Relaxed structures from a DFT study of these cases:
- an O vacancy with added H near the interface of HfO2 on GaN(0001)
- an O vacancy near the interface of HfO2 on GaN(0001)

They can include metastable forms and reference structures, such as a clean host or a free molecule. Learned potentials proposed many of the starting structures, and made any amorphous part.

A periodic cell (Ga75H5Hf36N75O72, charge -1), relaxed in HSE06:
263
Lattice="11.4785 0 0 -0.4415 11.47 0 0.3635 -0.1144 23.3649" pbc="T T T"
N 6.713 0.41 0.086
N 8.94 2.591 0.082
N 5.773 3.361 0.084
N 2.561 3.967 0.116
N 4.889 6.373 0.124
N 10.244 7.863 0.1
N 0.987 10.244 0.12
N 0.563 1.581 0.186
N 10.97 4.717 0.151
N 1.833 7.016 0.154
N 6.994 8.625 0.217
N 4.161 9.334 0.225
N 8.003 5.628 0.275
N 9.324 10.914 0.335
N 3.658 0.967 0.364
Ga 4.367 4.555 0.721
Ga 0.548 8.419 0.707
Ga 8.814 9.065 0.732
Ga 8.478 0.834 0.786
Ga 10.722 2.904 0.813
Ga 7.542 3.777 0.779
Ga 1.256 5.251 0.804
Ga 9.829 6.1 0.829
Ga 2.789 10.585 0.769
Ga 5.384 1.611 0.873
Ga 2.24 2.193 0.897
Ga 3.552 7.595 0.899
Ga 5.835 10.067 0.85
Ga 6.626 6.849 0.951
Ga -0.341 11.376 0.99
N 4.44 4.561 2.722
N 0.51 8.378 2.714
N 8.88 9.12 2.731
N 8.465 0.748 2.753
N 5.375 1.526 2.805
N 2.266 2.245 2.832
N 10.675 2.99 2.785
N 7.572 3.803 2.754
N 1.354 5.304 2.766
N 9.775 6.089 2.782
N 3.574 7.606 2.826
N 5.823 9.962 2.803
N 2.726 10.653 2.764
N 6.662 6.842 2.855
N -0.377 11.402 2.885
Ga 6.71 0.26 3.431
Ga 3.605 0.966 3.411
Ga 8.9 2.522 3.409
Ga 5.793 3.322 3.396
Ga 2.692 4.047 3.409
Ga 11.082 4.788 3.415
Ga 8.019 5.574 3.435
Ga 4.885 6.319 3.435
Ga 1.792 7.089 3.409
Ga 10.222 7.879 3.393
Ga 7.129 8.652 3.419
Ga 4.054 9.404 3.411
Ga 0.978 10.125 3.431
Ga 9.307 10.898 3.415
Ga 0.501 1.736 3.464
N 5.803 3.296 5.349
N 6.702 0.224 5.37
N 3.601 0.974 5.36
N 0.499 1.744 5.399
N 8.9 2.511 5.368
N 2.702 4.052 5.367
N 11.092 4.802 5.374
N 8.017 5.578 5.385
N 4.909 6.338 5.379
N 1.81 7.092 5.374
N 10.217 7.865 5.364
N 7.133 8.633 5.373
N 4.046 9.387 5.368
N 0.952 10.14 5.384
N 9.325 10.907 5.366
Ga 8.465 0.722 6.015
Ga 5.372 1.496 5.973
Ga 2.274 2.255 5.99
Ga 10.661 3.027 6.035
Ga 7.576 3.787 5.998
Ga 4.472 4.556 5.998
Ga 1.37 5.312 6.031
Ga 9.787 6.082 6.03
Ga 6.679 6.854 6.012
Ga 3.579 7.61 6.009
Ga 0.494 8.364 6.031
Ga 8.895 9.133 6.032
Ga 5.809 9.906 6.006
Ga 2.721 10.659 6.002
Ga 11.094 11.422 6.003
N 5.386 1.477 7.909
N 2.281 2.257 7.93
N 7.587 3.781 7.942
N 4.487 4.556 7.938
N 2.716 10.66 7.946
N 11.536 -0.034 7.95
N 8.472 0.703 7.959
N 10.675 3.027 7.987
N 1.369 5.308 7.999
N 9.789 6.071 7.993
N 6.676 6.857 7.968
N 3.575 7.606 7.97
N 0.488 8.363 7.988
N 8.898 9.134 7.988
N 5.804 9.896 7.953
Ga 3.619 0.987 8.539
Ga 5.81 3.258 8.534
Ga 6.701 0.204 8.59
Ga 0.524 1.742 8.611
Ga 8.911 2.487 8.588
Ga 2.728 4.032 8.565
Ga 8.007 5.576 8.583
Ga 4.907 6.337 8.602
Ga 1.814 7.095 8.628
Ga 7.128 8.644 8.635
Ga 4.043 9.393 8.597
Ga 0.937 10.169 8.573
Ga 9.355 10.913 8.649
Ga 11.088 4.79 8.707
Ga 10.198 7.854 8.661
N 6.712 0.188 10.532
N 3.652 0.992 10.459
N 8.895 2.463 10.519
N 5.813 3.24 10.455
N 2.771 4.026 10.501
N 7.982 5.572 10.525
N 4.03 9.4 10.548
N 0.935 10.179 10.505
N 0.578 1.738 10.552
N 4.884 6.34 10.566
N 1.796 7.093 10.614
N 10.189 7.85 10.622
N 7.118 8.657 10.583
N 9.378 10.92 10.611
N 11.097 4.78 10.716
Ga 7.565 3.755 11.018
Ga 2.363 2.246 11.121
Ga 4.537 4.512 11.134
Ga 6.677 6.872 11.143
Ga 0.468 8.435 11.131
Ga 2.708 10.705 11.079
Ga 8.455 0.685 11.181
Ga 5.404 1.475 11.155
Ga 1.454 5.244 11.171
Ga 3.57 7.64 11.194
Ga 11.583 -0.017 11.261
Ga 9.71 6.07 11.309
Ga 8.879 9.145 11.338
Ga 5.777 9.928 11.257
Ga 10.653 2.898 11.387
O 7.566 3.684 12.873
H 8.845 9.24 12.896
O 2.508 11.026 12.861
O 5.365 1.269 12.959
O 2.513 2.397 13.013
O 4.858 4.233 12.961
O 2.087 5.28 12.981
O 6.434 6.872 12.987
O 0.644 8.655 13.003
O 0.33 0.124 13.129
O 8.342 0.699 13.102
O 9.229 6.201 13.083
O 3.422 7.872 13.081
O 5.668 9.926 13.107
Hf 0.651 2.056 13.949
Hf 8.968 2.584 13.872
Hf 1.563 7.085 13.902
H 10.812 3.591 14.025
Hf 3.893 0.862 14.146
Hf 6.536 5.075 14.097
Hf 5.178 8.028 14.179
Hf 1.197 10.269 14.323
Hf 3.418 4.39 14.364
O 4.745 6.043 14.621
Hf 6.907 11.152 14.59
O 11.433 6.091 14.698
Hf 9.413 6.219 15.019
O 6.798 9.066 14.976
O 1.817 0.871 15.113
O 8.684 4.185 15.066
O 1.589 3.405 15.241
O 3.038 10.535 15.198
O 10.419 1.782 15.327
O 2.422 5.932 15.436
O 5.592 0.4 15.531
O 7.774 1.781 15.502
O 4.016 2.529 15.469
O 1.47 8.302 15.5
O 7.404 6.408 15.591
O 5.987 4.13 15.793
O 11.3 10.154 15.791
O 8.518 10.747 15.88
O 4.266 8.416 16.103
O 9.66 7.953 16.247
Hf 0.675 4.931 16.269
Hf 10.711 0.181 16.659
Hf 6 2.241 16.669
Hf 7.794 8.862 16.656
O 9.958 5.221 16.792
Hf 4.199 10.43 16.846
Hf 9.286 3.12 16.874
Hf 2.506 2.243 17.018
Hf 2.958 7.162 16.996
Hf -0.02 8.588 17.172
O 6.223 10.163 17.17
O 4.624 5.893 17.32
O 2.397 4.367 17.38
Hf 6.649 5.494 17.408
O 0.833 1.217 17.541
O 0.663 6.564 17.495
O 7.498 3.462 17.606
O 11.349 3.601 17.572
O 3.532 0.536 17.707
O 6.862 7.526 17.928
O 2.002 8.881 17.899
O 9.779 1.452 18.013
O 4.407 2.847 18.108
O 10.618 10.206 18.185
O 6.086 0.918 18.328
O 8.188 9.575 18.679
Hf 3.801 4.755 18.794
Hf 10.384 5.633 18.804
O 8.416 5.827 18.768
O 4.393 9.859 18.845
O 3.039 6.731 19.079
O 10.435 7.657 19.121
Hf 11.51 2.275 19.167
O 5.851 4.881 19.245
Hf 6.363 10.568 19.175
O 2.098 2.753 19.334
Hf 4.332 1.173 19.59
O 10.076 3.753 19.625
Hf 7.905 7.596 19.709
Hf 2.844 8.921 19.725
Hf 9.638 10.483 19.944
O 11.399 0.569 20.29
O 8.351 0.181 20.429
O 2.319 10.693 20.383
O 6.428 8.925 20.451
O 5.709 0.082 20.734
O 5.557 2.519 20.68
O 1.343 5.124 20.795
O 1.345 7.898 20.877
O 3.891 4.705 20.952
O 9.031 8.747 20.996
Hf 6.145 4.419 21.14
O 10.049 5.91 21.05
O 3.998 7.918 21.137
O 6.891 6.464 21.18
O 2.947 1.482 21.319
O 11.649 2.845 21.285
O 7.93 3.429 21.273
Hf 10.83 7.832 21.291
O 11.141 9.875 21.252
Hf 2.115 3.338 21.427
Hf 2.629 6.439 21.443
Hf 7.088 1.349 21.499
Hf 1.425 -0.051 21.609
Hf 9.988 3.943 21.656
Hf 5.777 8.019 22.069
H 3.967 0.957 22.712
H 8.26 5.752 22.651
H 9.797 10.787 22.692

A periodic cell (Ga75H5Hf36N75O72, net moment 1 μB), relaxed in HSE06:
263
Lattice="11.4785 0 0 -0.4415 11.47 0 0.3635 -0.1144 23.3649" pbc="T T T"
N 6.74 0.474 0.07
N 5.783 3.492 0.104
N 2.576 4.098 0.101
N 10.275 7.912 0.057
N 1.008 10.316 0.058
N 0.64 1.788 0.193
N 8.982 2.671 0.164
N 11.008 4.774 0.173
N 4.861 6.477 0.196
N 7.002 8.688 0.199
N 4.153 9.408 0.178
N 8.019 5.691 0.286
N 1.834 7.081 0.254
N 9.365 11.015 0.258
N 3.686 1.074 0.359
Ga 0.545 8.492 0.716
Ga 8.84 9.143 0.65
Ga 8.503 0.909 0.804
Ga 5.421 1.716 0.847
Ga 7.557 3.856 0.825
Ga 4.383 4.662 0.763
Ga 9.846 6.159 0.819
Ga 5.84 10.125 0.826
Ga 2.813 10.681 0.754
Ga 0.144 0.064 0.889
Ga 10.751 3.009 0.899
Ga 1.248 5.311 0.893
Ga 2.299 2.311 0.957
Ga 6.649 6.924 0.967
Ga 3.552 7.711 0.958
N 4.44 4.655 2.749
N 0.506 8.48 2.705
N 8.887 9.221 2.675
N 2.729 10.751 2.74
N 0.076 0.041 2.809
N 8.471 0.834 2.753
N 5.39 1.62 2.787
N 10.678 3.083 2.843
N 7.574 3.89 2.78
N 1.354 5.389 2.823
N 9.778 6.176 2.777
N 5.818 10.053 2.78
N 2.287 2.346 2.868
N 6.669 6.934 2.864
N 3.574 7.713 2.865
Ga 6.713 0.346 3.423
Ga 3.626 1.054 3.413
Ga 8.896 2.605 3.429
Ga 5.795 3.409 3.411
Ga 8.023 5.666 3.442
Ga 4.89 6.419 3.444
Ga 1.785 7.193 3.416
Ga 10.212 7.979 3.366
Ga 7.139 8.755 3.392
Ga 4.056 9.511 3.419
Ga 0.972 10.234 3.404
Ga 9.328 10.989 3.381
Ga 0.512 1.819 3.472
Ga 2.702 4.143 3.451
Ga 11.072 4.884 3.45
N 10.201 7.969 5.338
N 9.322 11.01 5.347
N 6.697 0.321 5.369
N 3.602 1.064 5.364
N 0.492 1.831 5.41
N 8.885 2.603 5.387
N 5.799 3.386 5.365
N 2.696 4.138 5.396
N 11.075 4.894 5.399
N 8.003 5.671 5.391
N 4.9 6.434 5.384
N 1.797 7.19 5.373
N 7.124 8.739 5.353
N 4.04 9.493 5.37
N 0.944 10.243 5.365
Ga 11.523 0.039 6
Ga 8.456 0.815 6.019
Ga 5.368 1.589 5.978
Ga 2.268 2.336 5.991
Ga 10.645 3.111 6.035
Ga 7.568 3.883 6.013
Ga 4.468 4.651 5.994
Ga 1.36 5.41 6.017
Ga 9.77 6.194 6.007
Ga 6.67 6.962 5.99
Ga 3.567 7.712 5.989
Ga 0.476 8.464 6.002
Ga 8.883 9.236 6.008
Ga 5.802 10.007 6
Ga 2.71 10.754 5.999
N 5.366 1.579 7.924
N 2.255 2.33 7.942
N 4.462 4.651 7.934
N 6.649 6.976 7.95
N 3.551 7.708 7.949
N 11.51 0.049 7.959
N 8.445 0.814 7.986
N 10.642 3.111 8.006
N 7.57 3.886 7.98
N 1.348 5.399 7.982
N 9.763 6.192 7.965
N 0.463 8.456 7.963
N 8.872 9.244 7.973
N 5.783 10.008 7.956
N 2.7 10.751 7.955
Ga 3.605 1.073 8.537
Ga 5.779 3.363 8.528
Ga 2.7 4.117 8.525
Ga 7.986 5.712 8.548
Ga 0.919 10.245 8.548
Ga 6.673 0.309 8.6
Ga 0.495 1.82 8.59
Ga 8.881 2.587 8.62
Ga 11.051 4.906 8.626
Ga 4.881 6.441 8.558
Ga 1.793 7.19 8.582
Ga 10.173 7.968 8.633
Ga 7.106 8.757 8.616
Ga 4.031 9.477 8.588
Ga 9.319 11.011 8.644
N 3.627 1.074 10.483
N 5.773 3.364 10.466
N 2.719 4.087 10.47
N 7.958 5.75 10.491
N 4.842 6.438 10.517
N 0.919 10.233 10.489
N 6.669 0.313 10.563
N 0.513 1.808 10.57
N 8.868 2.588 10.642
N 11.033 4.899 10.629
N 1.764 7.157 10.566
N 10.156 7.972 10.6
N 7.086 8.787 10.575
N 4.021 9.466 10.561
N 9.326 11.027 10.622
Ga 7.527 3.955 10.954
Ga 2.687 10.764 11.034
Ga 2.305 2.313 11.07
Ga 4.468 4.636 11.072
Ga 1.384 5.32 11.059
Ga 6.61 7.01 11.099
Ga 0.447 8.482 11.11
Ga 11.552 0.006 11.205
Ga 8.412 0.772 11.237
Ga 5.368 1.605 11.166
Ga 10.663 3.086 11.193
Ga 3.519 7.699 11.175
Ga 5.757 10.039 11.25
Ga 9.681 6.209 11.274
Ga 8.845 9.245 11.335
H 10.831 2.929 12.832
O 7.328 4.18 12.783
O 2.572 10.988 12.841
O 1.747 5.123 12.909
O 6.21 7.102 12.925
H 8.77 9.354 12.896
O 5.416 1.621 13.029
O 2.409 2.349 13.002
O 4.517 4.543 12.969
O 0.614 8.537 12.992
O 0.318 -0.029 13.075
O 9.384 6.278 13.088
O 3.28 7.798 13.077
O 5.613 10.132 13.149
O 8.167 0.753 13.178
Hf 1.44 6.91 13.885
Hf 7.63 2.603 13.971
Hf 6.179 5.37 14.039
Hf 0.578 1.678 14.091
Hf 3.005 3.958 14.119
Hf 5.002 8.374 14.137
Hf 3.989 0.723 14.152
Hf 1.323 10.047 14.309
Hf 7.025 10.996 14.749
O 9.088 3.73 14.821
O 11.436 5.82 14.909
O 4.793 6.461 14.893
O 6.853 8.915 14.936
O 1.973 0.634 15.047
Hf 9.403 5.923 14.978
O 6.21 3.509 15.072
O 3.26 10.28 15.073
O 1.379 3.195 15.287
O 2.498 5.654 15.299
O 10.56 1.561 15.385
O 1.495 8.129 15.449
O 5.588 0.371 15.496
O 3.893 2.425 15.511
O 7.41 6.025 15.523
O 7.773 1.48 15.719
O -0.069 10.033 15.738
O 8.665 10.522 15.849
O 9.641 7.708 16.144
O 4.422 8.455 16.201
Hf 0.864 4.834 16.462
Hf 3.735 6.664 16.622
Hf 7.899 8.688 16.625
Hf 10.765 -0.022 16.698
Hf 5.858 2.146 16.719
Hf 9.274 2.846 16.721
Hf 4.297 10.406 16.893
O 9.241 5.001 17.032
O 6.362 10.138 17.048
O 5.048 5.253 17.137
Hf 0.068 8.404 17.107
Hf 2.506 2.104 17.184
O 2.528 4.292 17.44
O 0.815 1.109 17.53
O 7.391 3.232 17.484
O 11.187 3.588 17.51
Hf 7.118 5.3 17.604
O 0.301 6.345 17.633
O 3.488 0.386 17.735
O 7.055 7.352 17.919
O 9.775 1.269 17.998
O 1.782 8.788 17.998
O 10.64 9.99 18.134
O 5.987 0.681 18.241
O 4.391 2.671 18.218
O 3.439 6.635 18.66
O 8.231 9.451 18.659
Hf 10.256 5.43 18.835
O 4.485 9.62 18.76
Hf 3.989 4.635 18.903
Hf 6.433 10.421 19.13
Hf 11.42 2.132 19.172
O 8.31 5.624 19.24
O 10.163 7.486 19.226
O 1.945 2.602 19.294
O 5.987 4.706 19.291
Hf 2.902 8.592 19.575
Hf 4.366 0.941 19.685
O 10.008 3.57 19.651
Hf 7.98 7.548 19.816
Hf 9.713 10.31 19.913
O 11.428 0.429 20.305
O 2.589 10.474 20.348
O 8.403 0.037 20.36
O 6.462 8.825 20.434
O 5.584 2.337 20.738
O 5.349 11.361 20.695
O 1.646 4.916 20.778
O 1.477 7.548 20.817
O 4.138 4.661 21.004
O 11.396 9.629 20.953
O 10.242 5.729 21.086
O 4.047 7.642 21.086
O 9.108 8.724 21.111
O 2.937 1.347 21.237
Hf 6.221 4.321 21.224
O 11.56 2.734 21.279
O 7.962 3.217 21.298
O 6.899 6.404 21.314
Hf 10.933 7.664 21.253
Hf 7.158 1.205 21.443
Hf 1.143 11.143 21.445
Hf 1.985 3.133 21.556
Hf 9.954 3.821 21.705
Hf 2.778 6.229 21.712
Hf 5.763 7.993 22.093
H 9.753 10.983 22.611
H 3.972 1.057 22.711
H 8.243 5.806 22.663

A periodic cell (Ga75H4Hf36N75O73), relaxed in r2SCAN:
263
Lattice="11.4785 0 0 -0.4415 11.47 0 0.3635 -0.1144 23.3649" pbc="T T T"
N 6.719 0.458 0.074
N 8.954 2.642 0.132
N 5.765 3.456 0.107
N 2.567 4.067 0.079
N 10.261 7.904 0.066
N 0.999 10.287 0.087
N 0.596 1.708 0.194
N 10.977 4.758 0.177
N 4.848 6.444 0.16
N 1.818 7.071 0.237
N 6.988 8.677 0.198
N 4.137 9.387 0.174
N 8.005 5.677 0.271
N 9.342 10.983 0.272
N 3.67 1.041 0.368
Ga 0.535 8.474 0.727
Ga 8.819 9.123 0.658
Ga 8.484 0.883 0.795
Ga 7.538 3.835 0.804
Ga 4.361 4.63 0.75
Ga 9.83 6.147 0.821
Ga 5.824 10.114 0.823
Ga 2.798 10.654 0.766
Ga 0.118 0.012 0.917
Ga 5.398 1.69 0.856
Ga 2.26 2.28 0.91
Ga 10.737 2.966 0.865
Ga 1.236 5.288 0.853
Ga 6.623 6.905 0.943
Ga 3.546 7.678 0.94
N 8.452 0.808 2.747
N 4.422 4.629 2.74
N 0.491 8.45 2.712
N 8.868 9.192 2.68
N 2.711 10.723 2.748
N 0.054 0.003 2.831
N 5.369 1.596 2.791
N 2.263 2.321 2.839
N 10.66 3.056 2.817
N 7.557 3.868 2.764
N 1.338 5.364 2.793
N 9.759 6.154 2.774
N 6.648 6.907 2.846
N 5.798 10.028 2.777
N 3.557 7.684 2.85
Ga 6.692 0.323 3.42
Ga 3.6 1.034 3.402
Ga 8.88 2.584 3.411
Ga 5.779 3.386 3.403
Ga 2.679 4.115 3.431
Ga 11.059 4.856 3.429
Ga 8.004 5.641 3.432
Ga 4.871 6.39 3.436
Ga 1.771 7.158 3.412
Ga 10.196 7.951 3.37
Ga 7.117 8.725 3.384
Ga 4.037 9.481 3.417
Ga 0.956 10.202 3.413
Ga 9.303 10.961 3.387
Ga 0.492 1.794 3.458
N 10.186 7.94 5.334
N 7.101 8.71 5.342
N 9.297 10.982 5.345
N 6.671 0.296 5.361
N 3.579 1.04 5.351
N 0.471 1.806 5.394
N 8.864 2.581 5.361
N 5.779 3.362 5.357
N 2.674 4.116 5.376
N 11.061 4.871 5.376
N 7.988 5.645 5.38
N 4.88 6.407 5.376
N 1.779 7.158 5.369
N 4.017 9.462 5.365
N 0.924 10.212 5.367
Ga 11.504 0.015 5.996
Ga 8.433 0.799 6.001
Ga 5.342 1.565 5.977
Ga 2.248 2.314 5.979
Ga 10.623 3.092 6.018
Ga 7.551 3.856 6.007
Ga 4.444 4.623 5.989
Ga 1.339 5.378 6.025
Ga 9.759 6.163 6.01
Ga 6.652 6.93 5.985
Ga 3.546 7.683 5.994
Ga 0.459 8.432 6.009
Ga 8.864 9.201 5.999
Ga 5.781 9.981 5.992
Ga 2.69 10.73 5.993
N 11.488 0.024 7.949
N 8.418 0.8 7.948
N 5.334 1.554 7.922
N 2.243 2.311 7.916
N 4.441 4.622 7.926
N 6.636 6.937 7.937
N 5.761 9.983 7.94
N 2.675 10.726 7.94
N 10.616 3.097 7.964
N 7.555 3.855 7.962
N 1.329 5.364 7.988
N 9.757 6.162 7.962
N 3.53 7.68 7.952
N 0.446 8.423 7.963
N 8.852 9.197 7.95
Ga 3.566 1.044 8.544
Ga 5.766 3.342 8.527
Ga 2.683 4.083 8.544
Ga 7.982 5.673 8.544
Ga 0.9 10.212 8.55
Ga 6.658 0.289 8.583
Ga 0.47 1.827 8.567
Ga 8.881 2.561 8.635
Ga 4.866 6.408 8.551
Ga 1.768 7.155 8.606
Ga 7.083 8.725 8.599
Ga 4.004 9.461 8.582
Ga 9.271 10.979 8.593
Ga 11.028 4.859 8.671
Ga 10.16 7.937 8.654
N 6.654 0.296 10.538
N 3.581 1.034 10.487
N 0.493 1.827 10.493
N 5.76 3.348 10.462
N 2.706 4.047 10.492
N 7.969 5.702 10.48
N 4.844 6.403 10.503
N 7.052 8.753 10.542
N 3.988 9.462 10.543
N 0.886 10.207 10.494
N 9.25 10.988 10.539
N 8.861 2.561 10.608
N 11.009 4.857 10.648
N 1.746 7.131 10.582
N 10.137 7.953 10.618
Ga 11.475 0.04 11.002
Ga 7.535 3.903 10.961
Ga 5.338 1.578 11.116
Ga 2.249 2.267 11.099
Ga 4.455 4.609 11.086
Ga 1.347 5.277 11.076
Ga 6.629 6.958 11.053
Ga 3.521 7.678 11.139
Ga 2.64 10.733 11.085
Ga 8.4 0.774 11.226
Ga 0.416 8.468 11.193
Ga 5.737 10.028 11.211
Ga 9.69 6.17 11.296
Ga 8.817 9.232 11.33
Ga 10.641 3.036 11.516
O 11.275 0.363 12.847
O 7.384 4.123 12.795
O 5.298 1.564 12.948
O 1.768 5.016 12.921
O 6.374 7.001 12.897
H 8.623 9.34 12.861
O 2.497 10.889 12.918
O 4.53 4.518 12.989
O 3.446 7.754 13.013
O 2.379 2.207 13.075
O 9.424 6.271 13.114
O 0.69 8.322 13.057
O 5.599 10.142 13.11
O 11.109 10.415 13.136
O 8.159 0.78 13.187
Hf 1.658 6.827 13.894
Hf 7.925 2.651 14.029
Hf 5.249 8.33 14.008
Hf 3.947 0.743 14.078
Hf 0.297 1.948 14.091
Hf 3.025 3.873 14.124
Hf 6.212 5.294 14.066
Hf 1.251 9.923 14.415
Hf 7.092 11.051 14.81
O 9.247 3.834 14.914
O 4.875 6.507 14.878
O 7.03 8.948 14.886
O 1.133 0.411 15.007
O 6.281 3.44 15.021
O 0.057 5.921 14.97
Hf 9.477 5.975 15.013
O 1.348 3.185 15.338
O 2.641 5.499 15.335
O 5.613 0.409 15.42
O 2.935 10.681 15.384
O 10.393 1.67 15.459
O 3.817 2.356 15.512
O 7.458 5.979 15.512
O 2.024 7.974 15.456
O 7.813 1.518 15.781
O 8.801 10.601 15.846
O -0.036 9.646 15.919
O 4.54 8.703 15.971
O 9.64 7.684 16.277
Hf 11.057 -0.021 16.539
Hf 0.916 4.877 16.495
Hf 3.709 6.964 16.466
Hf 7.981 8.8 16.642
Hf 5.906 2.196 16.69
Hf 9.31 2.844 16.87
Hf 4.314 10.564 16.872
O 6.445 10.257 16.987
O 9.279 5.037 17.097
O 5.087 5.391 17.091
Hf 2.556 2.199 17.285
O 7.387 3.298 17.512
O 2.516 4.288 17.532
Hf 11.405 8.355 17.477
O 0.895 1.162 17.588
O 11.238 3.632 17.576
Hf 7.15 5.39 17.593
O 0.367 6.317 17.756
O 3.507 0.474 17.87
O 7.066 7.453 17.9
O 9.893 1.25 18.026
O 1.75 8.856 18.03
O 6.002 0.735 18.207
O 4.459 2.781 18.206
O 10.654 10.142 18.213
O 3.454 6.792 18.508
O 8.249 9.54 18.688
O 4.534 9.661 18.697
Hf 4.069 4.818 18.772
Hf 10.286 5.43 18.873
Hf 6.449 10.512 19.104
Hf 11.435 2.152 19.203
O 8.345 5.737 19.249
O 10.234 7.582 19.19
O 6.038 4.816 19.303
O 1.994 2.62 19.364
Hf 2.938 8.693 19.547
Hf 4.372 1.051 19.72
O 9.964 3.563 19.662
Hf 7.974 7.64 19.808
Hf 9.71 10.448 19.948
O 8.405 0.152 20.383
O 11.456 0.517 20.401
O 6.459 8.922 20.446
O 2.607 10.523 20.396
O 5.804 -0.024 20.686
O 5.598 2.432 20.736
O 1.556 5.045 20.764
O 1.48 7.667 20.802
O 4.064 4.706 20.927
O 4.071 7.661 21.012
O 11.374 9.712 21.015
O 10.238 5.789 21.088
O 9.116 8.776 21.103
Hf 6.184 4.403 21.22
O 2.984 1.395 21.29
O 11.611 2.85 21.291
O 7.939 3.335 21.318
O 6.901 6.48 21.301
Hf 10.937 7.739 21.274
Hf 2.061 3.245 21.437
Hf 7.155 1.296 21.478
Hf 1.164 11.206 21.51
Hf 9.958 3.871 21.717
Hf 2.743 6.315 21.662
Hf 5.759 8.031 22.065
H 8.246 5.801 22.646
H 9.76 10.939 22.623
H 3.972 1.024 22.715
